DFT results

Compound; Symmetry; System; Theory; Remark; Result
Si0.5Ge0.5(100)-(2×1):Cl (one Cl per dimer atom); -; "etch step H(g) → H (on the site's neighbour Si), with none of the surface's bonds parted (the first reaction of H• near the Si-Si back bond of (*Si)2SiCl2; once the site has reacted with 1 Cl2), near the site: one Si that starts bonded to Si at 2.33, Si at 2.35, Si at 2.35 and Ge at 2.41 Å, 1.22 nm² cell"; transition-state theory on rev-vdW-DF2//r2SCAN+rVV10; "r2SCAN+rVV10 missed its lab check on barriers; another bond may react more easily; includes the strain of a crowded layer; one random arrangement of the alloy; semilocal DFT tends to lower or remove radicals' barriers; the saddle may be that of another motion"; "log10 of the reaction rate per free site in s⁻¹ from the gas phase at 1 Torr and 25 °C 4.3; log10 of the reaction rate per free site in s⁻¹ from the gas phase at 1 Torr and 250 °C 4.7; log10 of the reaction rate per free site in s⁻¹ from the gas phase at 1 Torr and 600 °C 4.9"
bulk ZnTe (F-43m) in which 3.12% of the zinc sites are occupied by aluminum (impurity density 5.6×10²⁰ cm⁻³); -; periodically repeated neutral dopants, r2SCAN+rVV10 lattice constants of the pristine host, site symmetry -43m; r²SCAN; not checked against measurements; "mean Al nearest-neighbour bond length 2.646 Å; displacement Δr of Al relative to the host lattice site 0.00 Å; mean radius R1 of the replaced atom's first coordination shell in the dopant-free host 2.633 Å"
hexagonal La2O3; #164; substitutional Al on the La site complexed with substitutional Sr on the La site, charge 0, spin 1/2, about C1 symmetry, nucleus: La with 7 O at 2.33 to 2.70 Å, 2.63 Å from the atom with the most spin; r2SCAN on HSE06 geometries; a lower, rearranged state exists; spin-up minus spin-down electron count in the atom's Voronoi cell 0.012 electrons
antiferrodistortive SrTiO3; -; substitutional Mo on the Ti site, charge 0, spin 1, about C4h symmetry, nucleus: O with 1 Mo at 1.96 Å, 1 Ti at 1.97 Å and 2 Sr at 2.70 to 2.71 Å, 1.96 Å from the atom with the most spin, mean of 4 alike; HSE; some of the distortion may be the host's own; "isotropic ¹⁷O hyperfine constant A_iso 1.76 MHz; ¹⁷O dipolar hyperfine coupling T (A∥ = a_iso + 2T) -3.10 MHz; e²qQ/h for ¹⁷O -1.32 MHz; EFG asymmetry parameter η 0.86; spin-up minus spin-down electron count in the atom's Voronoi cell 0.041 electrons; spin-up minus spin-down p occupation in the atom's PAW sphere 0.007 electrons"
TiSi; #62; vacancy-mediated migration of Rh, Si-site substitution plus Si vacancy, b < c < a cell convention; PBEsol on r2SCAN geometries; "the same calculation in r2SCAN missed its lab check; an upper bound"; diffusion activation energy at constant vacancy concentration 1.82 eV
COH adsorbed on Al-terminated NiAl(100); -; -; RPBE//rev-vdW-DF2; "the same calculation in rev-vdW-DF2 missed its lab check; some starts fell apart, so it may be short-lived"; formation energy w.r.t. CH4(g) + H2O(g) + H2(g) 2.13 eV
rutile TiO2; P42/mnm; Ga on Ti's site next to a vacancy of O, charge 0, spin 1/2, about C1 symmetry, nucleus: O with 3 Ti at 1.85 to 2.02 Å, 2.02 Å from the atom with the most spin; r2SCAN on HSE06 geometries; the defect's images may have set the spin's place; "e²qQ/h for ¹⁷O 1.15 MHz; spin-up minus spin-down electron count in the atom's Voronoi cell 0.010 electrons"
the reaction (Cp)* → cyclo[CCHCHCHCH]* + H* on Al-terminated Ni2Al3(10-11); -; -; harmonic transition-state theory on rev-vdW-DF2; "this method missed its lab check on barriers; a much lower path may exist"; "log10 of the forward rate coefficient in s⁻¹ at 200 °C -2.0; log10 of the forward rate coefficient in s⁻¹ at 300 °C 0.7; log10 of the forward rate coefficient in s⁻¹ at 400 °C 2.6; log10 of the reverse rate constant in s⁻¹ at 300 °C, per site at unit coverages -0.6"
Mo(acac)3 adsorbed on Mo(110) precovered with 1.1 acac per nm²; -; 1.75 nm² cell, acac: acetylacetonate; rev-vdW-DF2; "the layer rearranges into a higher form than its reference, and a lower one may exist; the search may have missed a lower arrangement of the layer"; "minimum Mo(ads)-Mo(surf) bond distance 2.61 Å; minimum adsorbate–surface C–Mo distance 2.25 Å; minimum adsorbate–surface H–Mo distance 2.09 Å; minimum adsorbate–surface O–Mo distance 2.11 Å; max. C-C bond length (adsorbate) 1.52 Å; r_max(Mo–O), adsorbate-internal bonds 2.15 Å"
a CuInP2S6-type monolayer of CuYP2S6; -; in a form that is antipolar, with alternate rows of cells reversed, on the polar form's lattice; r²SCAN; not checked against measurements; total energy minus that of the polar form -80.7 meV per 10-atom cell
YF3(010); -; reaction Y* + 3 F* + 2 SiBr4(g) → Y vacancy + YFBr2(g) + 2 SiFBr3(g) at a top Y atom (originally bonded to 8 F), 1.66 nm² cell; r2SCAN+rVV10; this method missed its lab check on which materials etch; overall reaction energy per removed atom 5.40 eV
amorphous oxide of In and Zn in the atomic ratio 5:1; -; In atom (bonded to 6 O at 2.04 to 2.42 Å), pristine, quenched model 6; r2SCAN with semicore states; "such values missed their lab check, which had only other elements; a learned potential made the glass"; C_Q (e²qQ/h) of ¹¹⁵In -312 MHz
m-ZrO2; -; substitutional Cl on the O site complexed with an O vacancy defect, charge 0, spin 1/2, on the O site with 3 Zr at a mean 2.09 Å and the O site with 3 Zr at a mean 2.09 Å, about C1 symmetry, nucleus: Zr with 6 O at 2.03 to 2.32 Å, 4.01 Å from the atom with the most spin; DD-PBE0 on HSE06 geometries; "not checked against measurements; the sign means little, as η is near 1"; ⁹¹Zr quadrupole coupling constant CQ -39.1 MHz
reaction SiH3Cl* → SiH2Cl* + H* on Si-terminated C54-TiSi2(111) precovered with 3.9 (Cp) per nm²; -; supercell area of 1.82 nm²; rev-vdW-DF2; "this method missed its lab check on clean surfaces' barriers; the layer has a lower arrangement that the search missed; the barrier may be too high, as the path starts above the reactants' lowest state; the path may rise further; only an estimate, as no saddle converged"; "intrinsic activation energy of the surface step, from the adsorbed reactant 1.05 eV; transition-state level on the energy profile, with the gas-phase reactant as zero 0.65 eV"
reaction Mo((CH3)3CN)2(N(CH3)2)2* → Mo((CH3)3CN)(N(CH3)2)2* + (CH3)3CN* on Si-terminated tetragonal MoSi2(112) precovered with 4.8 Cl per nm²; -; supercell area of 1.65 nm²; harmonic transition-state theory on rev-vdW-DF2; "this method missed its lab check on clean surfaces' barriers; the surface itself rearranges; the layer rearranges into a higher form than its reference, and a lower one may exist; only an estimate, as no saddle converged; may be too fast, as any rise to the separated fragments isn't counted"; "log10 of the forward rate coefficient in s⁻¹ at 200 °C -14.6; log10 of the forward rate coefficient in s⁻¹ at 300 °C -10.0; log10 of the forward rate coefficient in s⁻¹ at 400 °C -6.9; log10 of the reactive uptake coefficient at 300 °C, excluding site blocking by the layer -21.4"
Hf; P63/mmc; Rh migration by the interstitial mechanism; r²SCAN; -; "magnetic moment of Rh in the lowest-energy state 0 Bohr magnetons; ground-state relaxation volume 21.6 Å^3; d_min(Rh-Hf) in the lowest-energy configuration 2.45 Å"